Calculations on the surface reaction MoCl5* + H* ⟶ MoCl4* + HCl* over Si-terminated Mo3Si(110) with 14.8 nm⁻² of preadsorbed H (cell cross-section 1.35 nm^2) with rev-vdW-DF2 (remark: this method missed its lab check on clean surfaces' barriers; the layer rearranges into a higher form than its reference, and a lower one may exist; only an estimate, as no saddle converged) yield an activation energy relative to the separately adsorbed reactants of 1.36 eV.